Simulation summary

Si at the Σ5 (210)[001] symmetric tilt grain boundary in fcc Rh, 1.24 solute atoms per nm² by r²SCAN (remark: this method missed its lab check) → segregation energy at the most stable site, relative to the most stable site in bulk Rh (negative = bound) -0.92 eV